{"formula": "Pt-Ni-Cu compound PtNi2Cu3", "sg": "P3m1", "case": "(11-20) surface plane, 5.2 Å film", "xc": "HISS", "remark": "doubtful: it includes the strain energy of another functional's geometry", "E_surf [J m⁻²]": 1.5}
{"formula": "Ru-Pd-Ga compound RuPdGa2", "sg": "Fm-3m", "case": "(110) surface plane, 10.7 Å film", "xc": "r2SCAN+SOC", "remark": "doubtful: it includes the strain energy of another functional's geometry", "E_surf [J m⁻²]": 1.2}
{"formula": "Rh2NiAl3", "sg": "P4/mmm", "case": "(110) surface, 8.4 Å film", "xc": "SevenNet-l3i5 (machine-learned potential)", "E_surf [J m⁻²]": 1.6}
{"formula": "strontium arsenide SrAs", "sg": "P-6m2", "case": "(11-20) surface plane, 7.2 Å film", "xc": "optB88-vdW", "remark": "doubtful: it includes the strain energy of another functional's geometry", "E_surf [J m⁻²]": 1.0}
{"formula": "Ga2AlB2P5(010) slab", "sg": "Cm", "case": "5.3 Å film", "xc": "r2SCAN+D4", "E_surf [J m⁻²]": 1.2}
{"formula": "calcium nitride(10-11) slab", "sg": "P-3m1", "case": "8.9 Å film", "xc": "HSE06", "E_surf [J m⁻²]": 0.7}
{"formula": "HfO2", "sg": "P42/nmc", "case": "(100) surface, 5.3 Å film", "xc": "WC", "remark": "doubtful: it includes the strain energy of another functional's geometry", "E_surf [J m⁻²]": 1.9}
{"formula": "lanthanum aluminum oxide La3AlO", "sg": "Cmcm", "case": "(100) surface plane, 5.7 Å film", "xc": "SevenNet-l3i5 (machine-learned potential)", "E_surf [J m⁻²]": 0.4}
{"formula": "RhPt2", "sg": "I41/amd", "case": "(001) surface, 11.6 Å film", "xc": "WC", "remark": "doubtful: it includes the strain energy of another functional's geometry", "E_surf [J m⁻²]": 2.6}
{"formula": "Mg-Sc-Ir compound MgSc2Ir", "sg": "Fm-3m", "case": "(110) surface plane, 9.4 Å film", "xc": "r2SCAN", "E_surf [J m⁻²]": 1.3}
{"formula": "La3Al3Si", "sg": "Imm2", "case": "(010) surface, 6.6 Å film", "xc": "HSE06", "remark": "doubtful: it includes the strain energy of another functional's geometry", "E_surf [J m⁻²]": 1.2}
{"formula": "Co-Pt-Ni compound CoPt2Ni2", "sg": "R3m", "case": "(11-20) surface plane, 7.9 Å film", "xc": "EAM (force field)", "E_surf [J m⁻²]": 2.3}
{"formula": "AlB3P2As2(11-20) slab", "sg": "P3m1", "case": "6.7 Å film", "xc": "PBEsol", "E_surf [J m⁻²]": 0.7}
{"formula": "strontium scandium arsenide SrScAs", "sg": "P4/nmm", "case": "(100) surface plane, 14.9 Å film", "xc": "PBEsol", "E_surf [J m⁻²]": 0.9}
{"formula": "RuIr2Cu2Al4", "sg": "I-4m2", "case": "(100) surface, 6.1 Å film", "xc": "PBEsol", "E_surf [J m⁻²]": 0.9}
{"formula": "Ti4Ru5Al", "sg": "P4/mmm", "case": "(101) surface, 6.0 Å film", "xc": "SevenNet-0 (machine-learned potential)", "E_surf [J m⁻²]": 2.4}
{"formula": "BaBi3", "sg": "Pm-3m", "case": "(311) surface, 9.1 Å film", "xc": "PBEsol", "E_surf [J m⁻²]": 0.4}
{"formula": "Ta-Pt compound TaPt", "sg": "P4/mmm", "case": "(101) surface plane, 4.6 Å film", "xc": "HSE06", "remark": "doubtful: it includes the strain energy of another functional's geometry", "E_surf [J m⁻²]": 2.3}
{"formula": "trivanadium tetrasulfide(110) slab", "sg": "C2/m", "case": "12.2 Å film", "xc": "PET-OMat-S (machine-learned potential)", "remark": "not the ground state", "E_surf [J m⁻²]": 0.9}
{"formula": "Rh-Cu-Al compound RhCu4Al5", "sg": "P4/m", "case": "(110) surface plane, 4.6 Å film", "xc": "HSE06", "remark": "doubtful: it includes the strain energy of another functional's geometry", "E_surf [J m⁻²]": 1.5}
{"formula": "palladium tin telluride Pd6SnTe2", "sg": "P-62m", "case": "(10-10) surface plane, 19.3 Å film", "xc": "SevenNet-l3i5 (machine-learned potential)", "E_surf [J m⁻²]": 0.6}
{"formula": "Ta2CN(11-20) slab", "sg": "P-6m2", "case": "5.9 Å film", "xc": "r2SCAN+SOC", "remark": "doubtful: it includes the strain energy of another functional's geometry", "E_surf [J m⁻²]": 3.0}
{"formula": "Cd4ZnTe5", "sg": "I-4", "case": "(100) surface, 20.2 Å film", "xc": "r2SCAN+D4", "remark": "doubtful: it includes the strain energy of another functional's geometry", "E_surf [J m⁻²]": 0.6}
{"formula": "copper(II) hexafluorozirconate(001) slab", "sg": "C2/m", "case": "12.4 Å film", "xc": "HSE06", "remark": "doubtful", "E_surf [J m⁻²]": 0.2}